Simulation summary

CsCuF3(100) (space group P4/mbm) (6.4 Å thick) was studied in PBEsol+SOC (remark: doubtful: it includes the strain energy of another functional's geometry), where its surface energy γ equals 0.24 J/m^2.